Simulation summary

formula & system & method & remark & result \\
\hline
tetragonal (P42/nmc) ZrO2 & clamped to the polar phase's (111) plane at -1% biaxial strain, in its own lowest orientation & r²SCAN & not checked against measurements & minimum pseudocubic lattice parameter 5.080 Å; middle pseudocubic lattice parameter 5.082 Å; longest pseudocubic lattice parameter 5.228 Å \\
O-site N with added F close to the a-Al2O3/a-InGaZnO4 interface & in the amorphous InGaZnO4, 6.5 Å away from interface 1 & r²SCAN & one site in one model; includes a wider rearrangement of the stack; not checked against measurements & binding energy with respect to atomic F (positive = exothermic binding), q = +2 → +2 2.77 eV; binding energy with respect to atomic F (positive = exothermic binding), q = 0 → 0 3.95 eV \\
amorphous SiO2 with 4.1 OH per 100 Å² of surface & bis(ethylcyclopentadienyl)ruthenium adsorbed on a full inhibitor layer of 2,2,6,6-tetramethyl-3,5-heptanedione (enol) (bound by Hthd + OH* → C11H19O2* + H2O; 1.4 per nm²), less one molecule per cell,, supercell area of 1.45 nm² & transition-state theory on optB88-vdW//r²SCAN+rVV10 & not checked against measurements; one patch of a glass that a learned potential made; the slab has a lower form; with estimated vibrations & activation energy of non-dissociative desorption at 250 °C (Arrhenius) 1.26 eV; decadic logarithm of the molecular desorption rate constant in s⁻¹ at 150 °C 3.3; decadic logarithm of the molecular desorption rate constant in s⁻¹ at 250 °C 6.2; decadic logarithm of the molecular desorption rate constant in s⁻¹ at 350 °C 8.1 \\
H3PO4-assisted hydrolysis of the Si–N bond of Si(OH)2-NH in the Si(OH)2NH(SiH2NH)2 ring (a silicon nitride cluster model) in aqueous solution & 3 extra explicit H2O, [etchant] = 1 M, associative pathway & LC-ωPBE-D3(BJ)/SMD//B3LYP-D4 & this method missed its lab check; in ωB97M-V/SMD it lies below a neighboring minimum, so is no barrier from that side & ΔG of TS2 vs. separated reactants (H transfer, 25 °C) 11.3 kJ mol⁻¹ \\